DFT results

Co6IrRu (Pmm2, No. 25) by PBEsol -> mean density of states in a window of roughly ±0.2 eV centred on EF 1.087 states/eV per atom, degree of spin polarisation around EF -10.97 %, largest single-site spin moment (m_max) 1.637 Bohr magnetons
AuBa2Bi3Pd4 (P-4m2, No. 115), on the lattice of Ba2Pd4AuSb3 by optPBE-vdW -> mean density of states in a window of roughly ±0.2 eV centred on EF 0.485 states/eV per atom
Pd6SbTe2 (I4mm, No. 107), at 10 GPa by HISS -> mean density of states in a window of roughly ±0.2 eV centred on EF 0.304 states/eV per atom
FeIn2S4 (I-4), -1% biaxial strain in the (110) plane by vdW-DF2 -> mean density of states in a window of roughly ±0.2 eV centred on EF 0.519 states/eV per atom, degree of spin polarisation around EF -99.98 %, largest single-site spin moment (m_max) 3.206 Bohr magnetons
Hf2MoPt (P4/mmm, No. 123) by PBEsol+SOC -> mean density of states in a window of roughly ±0.2 eV centred on EF 0.708 states/eV per atom, average Fermi velocity 3.922 10⁵ m/s
AlB2-type B2Zr, +2% uniaxial strain along [0001], other dimensions held by PBEsol -> mean density of states in a window of roughly ±0.2 eV centred on EF 0.105 states/eV per atom, elastic strain energy 5.485 meV per atom, tension-positive uniaxial stress 8.617 GPa
Sc2SeSi (R-3m, No. 166) by PBEsol -> mean density of states in a window of roughly ±0.2 eV centred on EF 0.281 states/eV per atom, average Fermi velocity 4.802 10⁵ m/s
AlCTi2 (Cmmm, No. 65) by WC -> mean density of states in a window of roughly ±0.2 eV centred on EF 0.764 states/eV per atom, average Fermi velocity 2.709 10⁵ m/s
Ag3LaYZn (Cm, No. 8), -1% biaxial strain in the (100) plane by r2SCAN -> mean density of states in a window of roughly ±0.2 eV centred on EF 0.632 states/eV per atom, elastic strain energy 1.020 meV per atom, ⟨σ∥⟩ (tension positive) -0.757 GPa
Pt3S2Se3Te (Cm, No. 8), -4.5% biaxial strain in the (010) plane by PBEsol -> mean density of states in a window of roughly ±0.2 eV centred on EF 0.260 states/eV per atom, elastic strain energy 34.49 meV per atom, ⟨σ∥⟩ (tension positive) -6.336 GPa
CuNiPdSi3Y3 (P-6, No. 174), +2.4% biaxial strain in the (0001) plane by MS1 -> mean density of states in a window of roughly ±0.2 eV centred on EF 0.296 states/eV per atom
Cd2Pt6Si (C2/m) by HISS (remark: doubtful) -> mean density of states in a window of roughly ±0.2 eV centred on EF 0.328 states/eV per atom
AlCo3CuTi (Amm2, No. 38) by r2SCAN -> mean density of states in a window of roughly ±0.2 eV centred on EF 0.788 states/eV per atom, degree of spin polarisation around EF -31.26 %, largest single-site spin moment (m_max) 1.706 Bohr magnetons
PdTa (P4/nmm, No. 129), +3% biaxial strain in the (001) plane by MN12-SX -> mean density of states in a window of roughly ±0.2 eV centred on EF 0.365 states/eV per atom, average Fermi velocity 6.528 10⁵ m/s
Cr2TiTe2Se2 (Cm) by r2SCAN -> mean density of states in a window of roughly ±0.2 eV centred on EF 0.295 states/eV per atom, degree of spin polarisation around EF 50.51 %, largest single-site spin moment (m_max) 3.219 Bohr magnetons
2H-NbS2 by rMGGAC -> mean density of states in a window of roughly ±0.2 eV centred on EF 0.894 states/eV per atom